Formula, System, Functional, Remark, Distance from the film's outermost cations to the electrode's first plane [Å], Buckling of the electrode's first plane [Å], Bader charge of the nearer half of the electrode [e/nm²], Mean Bader charge of the film's outermost O [e], Greatest height of the film's O beyond its outermost cations [Å]
a shorted capacitor of polar (Pca21) Hf0.5Zr0.5O2 (111) between Ru(0001) electrodes, "6 cation planes thick, ordered alloy, hcp Ru strained to fit the film, abrupt single-domain model, polarization counted from cubic fluorite, with 1/4 O removed for each outermost cation at its top interface, polarized away from the top interface, at the interface that the polarization points toward", r2SCAN+rVV10, not checked against measurements, 2.79, 0.15, -0.80, -1.27, 0.79
SrRuO3/t-BaTiO3 (P4mm)/SrRuO3 (001) junction with SrO-terminated electrodes at zero bias (short circuit), "17 cation planes thick, ending in TiO2, cubic perovskite SrRuO3 strained to fit the film, abrupt single-domain model, with Zr in place of all the outermost cations at its top interface, polarized toward the top interface, at the interface that the polarization points away from", r2SCAN+rVV10, not checked against measurements, 1.96, 0.09, 1.68, -1.31, 0.12